{"compound": "a-In–Ga–Zn–O with cation ratio In:Ga:Zn = 2:1:1", "system": "O atom (bonded to 1 In, 1 Ga and 1 Zn; 2.82 Å from the defect) at interstitial H (charge +1; as a hydroxyl; nearest metals In at 2.6 Å, In at 2.8 Å, In at 2.8 Å, In at 3.0 Å and Ga at 3.1 Å)", "method": "LAK on r2SCAN geometries", "remark": "such values missed their lab check; a learned potential made the glass", "quadrupole coupling C_Q of ¹⁷O [MHz]": 4.04}
{"compound": "gas-phase ion-pair formation e⁻ + styrene → Ph⁻ + C2H3⁺ + e⁻", "method": "ωB97M-V//ωB97X-D3(BJ)", "remark": "not checked against measurements", "thermochemical threshold energy at 0 K [eV]": 12.27}
{"compound": "O_i in a-In2O3", "system": "charge -2, as an oxide ion, with O bonded to In at 2.13 Å, In at 2.19 Å, In at 2.21 Å", "method": "r2SCAN", "remark": "a learned potential made the glass", "highest harmonic wavenumber of the defect's atoms, with the host held [cm-1]": 469, "Bader charge of that O [e]": -1.25}
{"compound": "2H-tungsten disulphide", "system": "cadmium substituting for tungsten", "method": "G0W0 from r2SCAN + r2SCAN+rVV10 relaxation energies", "remark": "not converged with the cell's size; not checked against measurements", "transition level above valence band (0/-1) [eV]": 0.34}
{"compound": "a-InGaZnO4", "system": "O atom (bonded to 2 In, 1 Ga and 1 Zn; to 2 In and 1 Ga without the defect; 3.04 Å from the defect) at interstitial H (charge -1; as a hydroxyl; nearest metals Ga at 2.5 Å, Ga at 2.5 Å, Zn at 2.6 Å, Zn at 3.0 Å and In at 3.3 Å)", "method": "LAK on r2SCAN geometries", "remark": "such values missed their lab check; a learned potential made the glass; it may ionize in a larger cell; metals trap two of the electrons, and in HSE06 such forms are almost never as stable as charge +1; includes a lasting rearrangement of the glass", "quadrupole coupling C_Q of ¹⁷O [MHz]": -3.79}
{"compound": "loss of one I atom from adsorbed Al(CH3)ClI to the surface, forming Al(CH3)Cl* and I*, on Al-terminated Al3Ti(110)", "method": "r2SCAN+rVV10//rev-vdW-DF2", "remark": "the same calculation in rev-vdW-DF2 missed its lab check; the top lies below the separated reactants or products", "activation barrier from the adsorbed reactant [eV]": 0.02, "energy of the transition state relative to the gas-phase reactant [eV]": -1.96}
{"compound": "Zn/Hf co-doped zinc-blende AlN (4.17% Zn and 4.17% Hf, as fractions of cation sites)", "system": "stress-free, one quasi-random Al44Zn2Hf2N48 cell", "method": "LDA", "remark": "not checked against measurements", "energy relative to the wurtzite phase [meV per formula unit]": 55.8}
{"compound": "a-In–Ga–Zn–O with cation ratio In:Ga:Zn = 4:2:3", "system": "O atom (bonded to 3 In and 1 Zn at 1.94 to 2.35 Å), defect-free, quenched sample 6", "method": "r2SCAN with semicore states", "remark": "such values missed their lab check; a learned potential made the glass", "quadrupole coupling C_Q of ¹⁷O [MHz]": 1.04}
{"compound": "zircon (ZrSiO4)", "system": "carbon diffusing interstitially, path: the lowest for long-range travel along one line, charge +4", "method": "HSE06", "remark": "a rival form or path lies close; not checked against measurements", "lowest principal value of the saddle's elastic dipole less the ground state's orientation average (positive if it expands the crystal) [eV]": -11.6, "middle principal value of the saddle's elastic dipole less the ground state's orientation average (positive if it expands the crystal) [eV]": 5.6, "highest principal value of the saddle's elastic dipole less the ground state's orientation average (positive if it expands the crystal) [eV]": 10.8}
{"compound": "post-reaction complex for the gas-phase ligand metathesis RhCl(PF3)2 + Zn(C2H5)2 → Rh(C2H5)(PF3)2 + Zn(C2H5)Cl", "system": "singlet", "method": "ωB97X-D3(BJ)", "entropy at 298 K and 1 bar relative to the separated reactants [J/(mol K)]": -179.8, "Rh-Zn distance (additional bond between the two reactants) [Å]": 2.47, "Rh-Zn Mayer bond order (additional bond between the two reactants)": 0.33, "total Hirshfeld charge on the first reactant's atoms [e]": -0.10}
{"compound": "carbon-doped oxide (SiCOH) with one CH3 per Si (amorphous Si22C22O33H66 model)", "system": "reaction Si-CH3 + HCl → Si-Cl + CH4 of one molecule with one Si-CH3 bond, at one 1.84 Å bond picked as typical, with the attacked Si bonded to 3 O and 1 C, and the leaving C to 3 H and 1 Si at angles of 111°, 111° and 111° to the bond, at the transition state", "method": "r2SCAN+rVV10", "remark": "the glass is a bond-switching model", "imaginary wavenumber with the rest of the glass held still [cm-1]": 239, "distance from the attacked Si to the leaving C [Å]": 2.23, "distance from the attacked Si to the molecule's Cl [Å]": 2.78, "distance from the molecule's Cl to the transferred H [Å]": 1.89, "distance from the leaving C to the transferred H [Å]": 1.20}
{"compound": "A-lanthana", "system": "missing lanthanum atom, net spin 1 μB at charge -2 and 0 μB at charge -3", "method": "HSE06", "remark": "one charge is never the lowest (negative U); such values missed their lab check", "effective phonon energy (charge -2, along the -2/-3 configuration coordinate) [meV]": 22, "relaxation energy (charge -3, from the geometry of charge -2) [eV]": 1.48, "Huang Rhys factor (charge -3, from the geometry of charge -2)": 52, "effective phonon energy (charge -3, along the -2/-3 configuration coordinate) [meV]": 25, "emission width at 0 K (electron capture at charge -2) [eV]": 0.56}
{"compound": "isolated neutral Sb–Tl diatomic system", "system": "lowest electronic state found, relative to the separate atoms", "method": "scalar-relativistic CCSD(T)", "remark": "not checked against measurements; lacks spin-orbit coupling, which matters here", "interaction energy (1.2 Å apart) [eV]": 146.5, "interaction energy (1.3 Å apart) [eV]": 94.39, "interaction energy (1.4 Å apart) [eV]": 61.16, "interaction energy (1.5 Å apart) [eV]": 39.74, "interaction energy (1.6 Å apart) [eV]": 25.77, "interaction energy (1.8 Å apart) [eV]": 10.48}
{"compound": "non-crystalline HfO2 with 6.7 surface OH groups per square nanometer", "system": "inhibitor layer of ethanol (bound by EtOH + OH* → C2H5O* + H2O), 1.19 nm² cell", "method": "rev-vdW-DF2//r2SCAN+rVV10", "remark": "r2SCAN+rVV10 missed its lab check on layers' densities and losses; one patch of a glass that a learned potential made", "reaction energy per added molecule (from 0 to 0.8 per nm²) [eV]": -0.15, "reaction energy per added molecule (from 0.8 to 1.7 per nm²) [eV]": -0.21, "reaction energy per added molecule (from 1.7 to 2.5 per nm²) [eV]": -0.14, "reaction energy per added molecule (from 2.5 to 3.3 per nm²) [eV]": -0.10, "reaction energy per added molecule (from 3.3 to 4.2 per nm²) [eV]": -0.08, "reaction energy per added molecule (from 4.2 to 5 per nm²) [eV]": -0.09}
{"compound": "adsorbate-free Mo(110)", "system": "C atom (bonded to H, 2 C and Mo, and to 2 Mo of the surface) of intact adsorbed Mo(C6H6)2, coverage 0.89 per nm²", "method": "r2SCAN on r2SCAN+rVV10 geometries", "remark": "partly dissociated, with a bond stretched by over 18%; at best metastable, as a reacted form is lower", "Bader charge of C (ground state) [e]": -0.31, "Bader charge of C (with the core hole, counting its charge) [e]": -1.16, "adsorbate's gain of Bader electrons with the core hole (which overstates the charge transfer)": 0.87}
{"compound": "post-reaction complex of the gas-phase protolysis MoOF4 + HI → MoOF3I + HF", "system": "singlet", "method": "r2SCAN-D4//ωB97X-D3(BJ)", "remark": "not checked against measurements", "enthalpy at 298 K relative to the separated reactants [kJ/mol]": -2.2}